Computed values

At the HSE06 on r²SCAN geometries level, BP (F-43m) with Si on 1.56% of the P sites (6.7×10²⁰ cm⁻³) (periodic array of neutral dopants, at the undoped r2SCAN lattice, no spin-orbit coupling) (remark: not checked against measurements) shows a shift of the valence band edge on doping (aligned at the host's cores) of 0.139 eV, a spectral weight kept by the valence band edge of 93 %, a share of the valence band edge on Si of 2.7 %, a shift of the conduction band edge on doping (aligned at the host's cores) of 0.037 eV, a spectral weight kept by the conduction band edge of 99 % and a share of the conduction band edge on Si of 0.5 %. According to DFT-r2SCAN, cubic ZnS:Al (F-43m) with Al_Zn on 3.12% of Zn sites, 8.0×10²⁰ cm⁻³ (neutral dopants on a regular lattice, r2SCAN cell of the dopant-free crystal, SOC off) (remark: the same calculation in HSE06 missed its lab check; the sampled k-points may miss some valleys) has an optical effective mass of the electrons of 0.459 m_e and a unscreened plasma energy of 1.55 eV. According to HSE06 on r²SCAN+rVV10 geometries, rutile TiO2 with 1 La for Ti and 1 P for Ti in 16 formula units (lowest arrangement found, stress-free, space group P1) (remark: not checked against measurements; the rutile cell is partly reconstructed; the rutile cell can't hold a distortion that may lower it) has a calculated band gap of 3.72 eV. At the RPBE level, interstitial Br in Co (Fm-3m) (FM, other low-energy site, Br-for-Co kick-out, Br bonded to 9 Co, Co sublattice locally displaced, 0.48 Å from the nearest undistorted Co site) (remark: rough, from a coarse k-mesh) shows a relaxation volume of 26.8 Å³.